LaFe$_{3}$Al$_{9}$ (space group C2/m) | DFT-r2SCAN | energy of formation -0.3 eV/atom
MnNiSi$_{2}$ (space group P2$_{1}$) | DFT-r2SCAN | energy of formation -0.4 eV/atom
SrMnO$_{3}$ (strontium manganite) (space group C2/c) | r2SCAN+U | energy of formation -2.5 eV/atom
HfAu$_{4}$Zn (space group C2/m) | DFT-r2SCAN | energy of formation -0.4 eV/atom
Ce$_{3}$N$_{2}$Te$_{2}$ (space group C2/m) | DFT-r2SCAN | energy of formation -1.8 eV/atom
Y$_{2}$Ni$_{3}$Al (space group P6$_{3}$/mmc) | DFT-r2SCAN | energy of formation -0.5 eV/atom
Sr$_{3}$Cu$_{2}$Si$_{3}$ (space group Cmcm) | DFT-r2SCAN | energy of formation -0.4 eV/atom
ErCo6Ge6 (space group #191) | DFT-r2SCAN | energy of formation -0.2 eV/atom
Mg$_{2}$Mn$_{3}$TiS$_{8}$ (space group C2/m) | DFT-r2SCAN | energy of formation -1.2 eV/atom
Sc2CoGaSe (space group P4/nmm) | DFT-r2SCAN | energy of formation -1.0 eV/atom
Na$_{8}$CmO$_{6}$ (space group P$\bar{1}$) | DFT-r2SCAN | energy of formation -1.7 eV/atom
MgCoGa (space group Imma) | DFT-r2SCAN | energy of formation -0.2 eV/atom
LiZrO(PO4) (space group #15) | DFT-r2SCAN | energy of formation -3.0 eV/atom
NbW$_{2}$Mo$_{3}$ (space group Cmmm) | DFT-r2SCAN | energy of formation -0.1 eV/atom
SrPtIn (space group P$\bar{6}$2m) | DFT-r2SCAN | energy of formation -0.9 eV/atom
MgNiAl (space group Pnma) | DFT-r2SCAN | energy of formation -0.3 eV/atom